When orthorhombic HfAu5 in Cmmm, no. 65 (lattice fixed to that of HfRh5) is calculated with HSEsol, the computed band gap is 0.0 eV.